DFT results

When the Mn-Sn pair (Mn_Ga–Sn_Ga) in α-GaN (charge +1, spin 2, about C1 symmetry, nucleus: Mn with 4 N at 1.94 to 2.06 Å, part of the defect and with the most spin) is calculated with PBEsol on HSE06 geometries (remark: not checked against measurements), the ⁵⁵Mn NQCC (eQV_zz/h) is 53.4 MHz.
We ran DD-PBE0 on HSE06 geometries on Mn on Al's site in wurtzite AlN (P63mc) (charge +2, spin 1, about C3v symmetry, nucleus: Mn with 4 N at 1.80 to 1.81 Å, part of the defect and with the most spin) (remark: not checked against measurements) and found that its ⁵⁵Mn NQCC (eQV_zz/h) is 2.40 MHz.